Computed values

* NaCrSe2 in R-3m: DFT (r2SCAN) ΔH_f -1.1 eV/atom
* Ga3AlAs4 in R3m, No. 160: PET-OMAD-S (machine-learned potential) ΔH_f -0.3 eV/atom
* ZrPtSe2Te2 in Pm, No. 6, two-dimensional crystal, 1 ML: DFT (PBEsol) (remark: doubtful: it includes the strain energy of another functional's geometry) ΔH_f -0.7 eV/atom
* In6AsSb5 in Cm: DFT (PBEsol) (remark: doubtful: it includes the strain energy of another functional's geometry) ΔH_f -0.1 eV/atom
* SrPbSi2O6 in P4/mmm, No. 123: revTPSS (remark: doubtful: it includes the strain energy of another functional's geometry) ΔH_f -2.4 eV/atom
* CuFeOSe in P3m1: DFT (r2SCAN) (remark: not the ground state; doubtful: it includes the strain energy of another functional's geometry) ΔH_f -0.6 eV/atom
* FeCoNi in P2/m: DFT (PBE) ΔH_f 0.0 eV/atom
* CsNa2 in P63/mmc: DFT (PBEsol) ΔH_f -0.1 eV/atom
* SrCl2 (strontium chloride) in Pnnm, No. 58: r²SCAN+D3(BJ) (remark: doubtful: it includes the strain energy of another functional's geometry) ΔH_f -2.8 eV/atom; vs experimental value: SrCl2 (Fm-3m): formation enthalpy -829 kJ/mol (298 K)
* CuAlTe2 (copper aluminum ditelluride) in P3m1, No. 156: DFT (PBEsol) ΔH_f -0.2 eV/atom
* Pt2GeSi in P21/m: DFT (PBEsol) ΔH_f -0.6 eV/atom
* epsilon-Au3In: DFT (LDA) ΔH_f -0.2 eV/atom